Simulation summary

Crystal; Case; Theory; Wire grid polarizer contrast ratio at 276 nm [dB]; 276 nm transmittance as a wire-grid polarizer [%]
pyrochlore Y2Pt2O7; gap: HSE06, wavelength: 276, period: 100, width: 30, height: 150; Meep, on r2SCAN with the gap of HSE06; 8.0; 77